## ordered Cs0.75Li0.25Ga2 (I-4m2)
r2SCAN meta-GGA results
density: 4.91 g/cc
decomposition energy (negative if stable): 69 meV per atom
cohesive energy Ec: 2.37 eV atom⁻¹
electronic DOS g(EF): 0.12 per eV per atom

## rock-salt hafnium(III) nitride (Fm-3m)
r2SCAN meta-GGA results
density: 13.86 g/cc
decomposition energy (negative if stable): 38 meV per atom
electronic DOS g(EF): 0.30 per eV per atom
lab value: density 13840 kg/m³